Nb3Mo3SnGe (space group R3)
functional: HISS
calculated E_gap: 0.00 eV

C₁₇H₁₀FN₃O₂ (space group P1̄), at p = 3 GPa
functional: HSE06+D3(BJ)
remark: doubtful: the cell isn't fully relaxed
calculated E_gap: 3.06 eV

H6SeSBr2 (space group R3m), +0.5% biaxial strain in the (0001) plane
functional: sX-LDA
calculated E_gap: 4.94 eV

TiTa₅NiPt intermetallic (space group Pmm2)
functional: PBEsol+DMFT
calculated E_gap: 0.00 eV

ZrAu₂Al intermetallic (space group P6₃/mmc)
functional: HSEsol
calculated E_gap: 0.00 eV

MnSnSe4 (space group P2/m), spins 90° spiral
functional: HSE06
calculated E_gap: 0.00 eV

strontium palladium bismuth antimonide Sr₄Pd₈Bi₃Sb (space group Fmm2)
functional: HSE06
calculated E_gap: 0.00 eV

ZrMn6GaSn5 (space group P-6m2), on the lattice of ZrMn6GaPb5
functional: optB88-vdW
calculated E_gap: 0.00 eV